Calculated properties

crystal & case & theory & remark & result \\
\hline
substitutionally Al-doped MgZnO$_{2}$ (Pmc21, 6.25% of Mg sites, 1.3×10²¹ cm⁻³) & ordered alloy, periodic array of neutral dopants, at the undoped r2SCAN lattice, site symmetry m & r2SCAN & not checked against measurements & mean bond distance between the aluminum atom and its first neighbours 1.792 angstrom; shortest bond length around Al 1.790 angstrom; d$_{max}$(Al–NN) 1.794 angstrom; displacement of the Al atom from its ideal lattice site 0.02 angstrom; mean undoped-host bond length at the substitution site 1.964 angstrom \\
GaP (F-43m) with Al replacing 3.12% of the Ga atoms (7.7×10²⁰ cm⁻³) & neutral dopant in a -43m configuration, repeated periodically, cell clamped at the dopant-free r2SCAN lattice & r2SCAN & not checked against measurements & mean bond distance between the aluminum atom and its first neighbours 2.361 angstrom; displacement of the Al atom from its ideal lattice site 0.00 angstrom; mean undoped-host bond length at the substitution site 2.361 angstrom \\